DFT results

compound & system & functional & remark & energy relative to the polar Pca21 phase [meV per formula unit] \\
\hline
antipolar Pbca polymorph of ZrO$_2$ containing 3.12% yttrium in its cation sublattice and 1.56% chlorine in its anion sublattice & relaxed lattice parameters and positions (zero stress), one Zr$_{31}$YO$_{63}$Cl SQS, no configurational averaging & HSE06 on r2SCAN+rVV10 geometries & not checked against measurements & -9.7 \\
tetragonal P42/nmc Hf$_{0.5}$Zr$_{0.5}$O$_2$ with Pr substituting 18.8% of the cation sites and charge-compensating vacancies on 4.69% of the O sites & relaxed lattice parameters and positions (zero stress), one Hf$_{13}$Zr$_{13}$Pr$_6$O$_{61}$ SQS, no configurational averaging & r2SCAN+rVV10 & this method missed its lab check; the polar phase is strongly distorted; the tetragonal cell is distorted, and is tetragonal only on average; nearer to cubic than to tetragonal & -54.6 \\
Ca/W-codoped ZrO$_2$ in the antipolar Pbca phase, 6.25 cation% Ca and 6.25 cation% W & relaxed lattice parameters and positions (zero stress), one Zr$_{28}$Ca$_2$W$_2$O$_{64}$ SQS, no configurational averaging & r2SCAN+rVV10 & not checked against measurements & -12.8 \\
tetragonal (P42/nmc) HfO2 with Gd on 6.25% of the cation sites and F on 3.12% of the anion sites & stress-free, one quasi-random Hf30Gd2O62F2 cell & r2SCAN+rVV10 & this method missed its lab check & 68.0 \\
Sc/V-codoped ZrO$_2$ in the antipolar Pbca phase, 3.12 cation% Sc and 3.12 cation% V & relaxed lattice parameters and positions (zero stress), one Zr$_{30}$ScVO$_{64}$ SQS, no configurational averaging & HSE06 on r2SCAN+rVV10 geometries & not checked against measurements & 8.0 \\
tetragonal (P42/nmc) ZrO2 with Sr on 3.12% of the cation sites and W on 3.12% of the cation sites & stress-free, one quasi-random Zr30SrWO64 cell & DFT (LDA) & the same calculation in r2SCAN+rVV10 missed its lab check & -2.5 \\
non-polar Pbcn phase of Hf$_{0.5}$Zr$_{0.5}$O$_2$ with 6.25% of the cations replaced by Ba and 12.5% by Ta & relaxed lattice parameters and positions (zero stress), one Hf$_{13}$Zr$_{13}$Ta$_4$Ba$_2$O$_{64}$ SQS, no configurational averaging & DFT (r2SCAN) & not checked against measurements & -24.4 \\
non-polar Pbcn phase of HfO$_2$ with 3.12% of the cations replaced by Ba and 6.25% by Ta & relaxed lattice parameters and positions (zero stress), one Hf$_{29}$Ta$_2$BaO$_{64}$ SQS, no configurational averaging & HSE06 on r2SCAN+rVV10 geometries & not checked against measurements & -19.7 \\